Mo2Ru3Al (P4/mmm) | HSE12s+SOC | calculated band-gap energy 0.0 eV